DFT results

| Crystal | Case | Theory | Remark | Log10 of the uptake rate on Mo(110) over that on fluorinated Al2O3 (250 °C) |
|---|---|---|---|---|
| bare Mo(110) versus amorphous Al2O3 with 7.2 F per nm² | initial uptake of MoF6 with no inhibitor, precursor gas at 10 Pa | transition-state theory on optB88-vdW//r²SCAN+rVV10 (no better than guessing on published processes) | r2SCAN+rVV10 missed its lab check on sticking probabilities; first steps on ideal surfaces, not a film's selectivity; one patch of a glass that a learned potential made; the slab has a lower form; this approach missed its lab check on selectivity; uptake on Mo(110) may be too high; uptake on fluorinated Al2O3 is rough | 0.0 |